{"formula": "In3AlSb4", "sg": "I-42m, tetragonal", "xc": "r2SCAN's bands fitted to HSE06's (with spin-orbit coupling)", "energy gap Eg of the band structure used, at the HSE06+SOC level [eV]": 0.64}
{"formula": "V3S4", "sg": "C2/m", "xc": "r2SCAN", "formation energy from the elements [eV atom⁻¹]": -1.30}
{"formula": "KPbIO6", "sg": "P312", "xc": "HSE06", "electronic part of the relative permittivity (εel)": 3.03, "minimum optical phonon frequency at q = 0 [1/cm]": 91, "maximum zone-center phonon frequency with LO-TO splitting [1/cm]": 725}
{"formula": "SbPO4", "sg": "P21/c", "xc": "vdW-DF-cx", "formation energy from the elements [eV atom⁻¹]": -1.93}
{"formula": "Bi6TiO8(PO4)2", "sg": "C2", "xc": "HSE06", "formation energy from the elements [eV atom⁻¹]": -1.80}
{"formula": "NaYMnWO6", "sg": "P2_1, monoclinic", "xc": "HSE06, on the structure from r2SCAN+U", "electronic part of the relative permittivity (εel)": 4.26}
{"formula": "KZnAs", "sg": "P6_3/mmc, hexagonal", "xc": "r2SCAN", "net magnetic moment μ [Bohr magnetons per atom]": 0.00}
{"formula": "BiSb2Te3", "sg": "P-3m1, trigonal", "xc": "HSE06", "V/N [Å^3/atom]": 34.0}